First-principles data

Nb₂NiTe₅ in Cmcm
functional: r2SCAN+rVV10
volume-normalized absorption cross section of a small nanosphere in water (400–700 nm): 14 μm²/μm³
volume-normalized absorption cross section of a small nanosphere in water (700–1350 nm): 4.3 μm²/μm³

Ba₅Ga₆O₁₄ in Cmc2₁
functional: r2SCAN meta-GGA
E_above_hull: 42 meV/atom
cohesive energy (E_coh): 5.18 eV/atom
volumetric mass density: 5.45 g cm⁻³

C30H37NO6 in P1
functional: r2SCAN+rVV10
effective mass of electrons at an angle of 6° to [1−10]: 7.9 mₑ
effective mass of electrons at an angle of 9° to the normal of the ab plane: 48 mₑ

Sr2Zn3GaSn4 in P-4m2
functional: r2SCAN meta-GGA
volume per atom: 24.8 A^3/atom

ScHf₃Cu₂ in P4mm
functional: r2SCAN meta-GGA
E_form: -0.11 eV/atom

C7H6O4N3S2Cl in P1
functional: r2SCAN+rVV10
electron DOS effective mass: 7.9 mₑ
effective density of states in the conduction band at 300 K: 5.6e+20 cm⁻³
energy separation between the two lowest conduction bands: 0.22 eV
effective mass (holes): 9.7 mₑ
density of states effective mass of holes: 13 mₑ
effective DOS Nv (T = 300 K): 1.1e+21 cm⁻³

ZrAu₅ in P-62m
functional: r2SCAN meta-GGA
E_form: -0.33 eV/atom

SiNF in Pmn2₁
functional: r2SCAN+rVV10
44 component of the elastic stiffness tensor in Voigt notation: 37.8 GPa
55 component of the elastic stiffness tensor in Voigt notation: 131 GPa
66 component of the elastic stiffness tensor in Voigt notation: 15.3 GPa